Computed values

r2SCAN-L run on Sc8Ge3BiTe4 (R-3m), neutral Ge-on-Te antisite (site 2 of 2), 32-atom cell finished: mean density of states in a window of roughly ±0.4 eV centred on EF = 0.226 states/eV per atom
PBEsol run on NiRuY2 (P4/mmm), Lu_Y defect, site fraction 1/16 finished: mean density of states in a window of roughly ±0.4 eV centred on EF = 0.465 states/eV per atom
r2SCAN run on Hf5Ge3 (P6_3/mcm), W_Ge defect, site fraction 1/12 finished: mean density of states in a window of roughly ±0.4 eV centred on EF = 0.523 states/eV per atom
SOGGA run on AgPdZr (P4/nmm), vanadium dopant on a zirconium site, site fraction 1/8 finished: mean density of states in a window of roughly ±0.4 eV centred on EF = 0.585 states/eV per atom
LDA run on AlAu2Ca (Pnma), Zn_Al defect, site fraction 1/8 finished: mean density of states in a window of roughly ±0.4 eV centred on EF = 0.352 states/eV per atom
HSE06 run on Rh4BaSi4 (I4/m), Ge_Si defect, site fraction 1/12 finished: mean density of states in a window of roughly ±0.4 eV centred on EF = 0.277 states/eV per atom
r2SCAN run on Al3Cu2Rh (P4/mmm) finished: mean density of states in a window of roughly ±0.4 eV centred on EF = 0.312 states/eV per atom
r2SCAN+rVV10 run on Sc3NiZn2 (C2/m) finished: mean density of states in a window of roughly ±0.4 eV centred on EF = 0.659 states/eV per atom